{"formula": "InGaZnO4 in the amorphous state", "case": "O atom (of a hydroxyl; neighbours Ga at 1.96 Å (which has 4 O), Zn at 2.16 Å (4 O), Ga at 2.17 Å (5 O); H at 0.984 Å; 0.98 Å from the defect) at interstitial H (charge -1; as a hydroxyl; nearest metals Zn at 2.3 Å, Ga at 2.3 Å, Ga at 2.5 Å, Ga at 2.6 Å and Zn at 2.9 Å)", "xc": "LAK on r²SCAN geometries", "remark": "such values missed their lab check; a learned potential made the glass; it may ionize in a larger cell; metals trap two of the electrons, and in HSE06 such forms are almost never as stable as charge +1; the sign means little, as η is near 1", "¹⁷O quadrupolar coupling constant C_Q [MHz]": -4.60, "EFG asymmetry parameter η": 0.78}